Calculated properties

* K3Na3CdBr8 (R-3m): r2SCAN+rVV10 electric field gradient (EFG) V$_{zz}$ at potassium nuclei -1.25 ×10²¹ V/m², K quadrupolar asymmetry parameter η$_{Q}$ 0.11, magnitude of e²qQ/h at the K site 1.82 MHz, highest K NQR frequency 0.913 MHz, electric field gradient (EFG) V$_{zz}$ at sodium nuclei 0.21 ×10²¹ V/m², Na quadrupolar asymmetry parameter η$_{Q}$ 0.34
* PdZn2 (C2/c): r²SCAN ε$_{2}$ at 0.5 eV excluding the intraband (Drude) term 30, ε$_{2}$ at 0.75 eV excluding the intraband (Drude) term 23, ε$_{2}$ at 1 eV excluding the intraband (Drude) term 22, ε$_{2}$ at 1.25 eV excluding the intraband (Drude) term 22, ε$_{2}$ at 1.5 eV excluding the intraband (Drude) term 23, ε$_{2}$ at 2 eV excluding the intraband (Drude) term 18
* ScTaIr2 intermetallic (No. 6): r²SCAN density of states at the Fermi level 0.49 per eV per atom
* Ca3Pt4Ga2 (C2/m): r²SCAN ħω_p (intraband, unscreened) 4.24 eV, smallest principal Drude plasma energy ħω_p 2.26 eV, ħω of the lowest plasmon 11.62 eV, −Re(ε)/Im(ε) at a wavelength of 633 nm 0.54, solar absorptance of an opaque sample 41 %, daylight transmission at 10 nm thickness 43 %
* La2Pd4InAl3 (P-4m2): r²SCAN La 5d PDOS per atom integrated over occupied states 2.0, occupied La 5d band center relative to the Fermi level -2.34 eV, La 4f PDOS per atom integrated over occupied states 0.1, occupied La 4f band center relative to the Fermi level -1.90 eV, Pd 4d PDOS per atom integrated over occupied states 9.3, occupied Pd 4d band center relative to the Fermi level -3.53 eV
* Na$_{2}$SiN$_{2}$ (Ibam, No. 72): r²SCAN mean atomic volume 12.4 Å3/atom
* LiNiPdO$_{4}$ (Imma, No. 74): r2SCAN+U average partial charge on lithium by Bader partitioning 0.90 e, average partial charge on nickel by Bader partitioning 1.45 e, average partial charge on palladium by Bader partitioning 1.50 e, average partial charge on oxygen by Bader partitioning -0.97 e
* Fr$_{3}$OsO$_{4}$ (I4/mmm, No. 139): r²SCAN energy above the convex hull 0.0 meV atom⁻¹, mass per unit volume 7.76 g/cc, ΔH$_{f}$ (incl. SOC) -1.432 eV per atom
* Y$_{3}$IrPd$_{2}$Al$_{3}$ (P$\bar{6}$2m, No. 189): r²SCAN hyperbolic spectral bandwidth Δ(ħω) 0.00 eV, average interband ε₂ between 800 and 2500 nm 39
* Rb$_{2}$TbBiSe$_{4}$ (P2/m, No. 10): r2SCAN+rVV10 a-axis hole effective mass 0.36 m0, m$_{h}$* along b 2.1 m0, effective hole mass along the ab-plane normal 5.2 m0
* UAu2In (Fm-3m): r²SCAN N(E$_{F}$) with SOC 0.69 per eV per atom
* LaMgAuGa$_{2}$ (Imm2, No. 44): r²SCAN ε$_{2}$ at 0.5 eV excluding the intraband (Drude) term 31, ε$_{2}$ at 0.75 eV excluding the intraband (Drude) term 29, ε$_{2}$ at 1 eV excluding the intraband (Drude) term 34, ε$_{2}$ at 1.25 eV excluding the intraband (Drude) term 27, ε$_{2}$ at 1.5 eV excluding the intraband (Drude) term 21, ε$_{2}$ at 2 eV excluding the intraband (Drude) term 24
* Ti2PdGe2 (C2/m): r²SCAN ħω_p (intraband, unscreened) 2.16 eV, smallest principal Drude plasma energy ħω_p 1.97 eV, ħω of the lowest plasmon 18.02 eV, solar absorptance of an opaque sample 46 %, daylight transmission at 10 nm thickness 26 %, hyperbolic spectral bandwidth Δ(ħω) 0.00 eV
* Mg$_{2}$CuSn (P2$_{1}$/m, No. 11): r²SCAN 46 component of the elastic stiffness tensor in Voigt notation 8.5 GPa
* C$_{4}$H$_{8}$N$_{2}$NiO$_{6}$ (P2$_{1}$/c, No. 14): r2SCAN+U+rVV10 energy above the convex hull 123 meV atom⁻¹, mass per unit volume 1.87 g/cc
* YSc$_{4}$Ni$_{5}$ (P4/mmm, No. 123): r²SCAN average partial charge on yttrium by Bader partitioning 1.46 e, average partial charge on scandium by Bader partitioning 1.48 e, average partial charge on nickel by Bader partitioning -1.48 e